With PBEsol, we obtain for ordered Mg<sub>0.2</sub>Cd<sub>0.8</sub>S<sub>0.6</sub>Se<sub>0.4</sub> (space group C2/m) an average DOS within approximately ±0.2 eV of the Fermi level of 0.048 states/eV per atom.
Calculations on F<sub>2</sub>I<sub>2</sub>Os (space group Cmmm) with rVV10 yield a formation energy from the elements of -1.09 eV atom⁻¹.
Calculations on AlFeGa (space group Pmmm) with r2SCAN yield an average DOS within approximately ±0.2 eV of the Fermi level of 0.344 states/eV per atom, an average band velocity magnitude at E<sub>F</sub> of 6.363 10⁵ m/s, an electron spin polarization in an energy window around E<sub>F</sub> of 5.50 % and a largest atomic spin magnetic moment of 1.651 μB.
With EAM (force field), we obtain for Ni<sub>4</sub>Pt<sub>4</sub>Ta (space group I4/mmm) a V/N of 13.3 Å³/atom.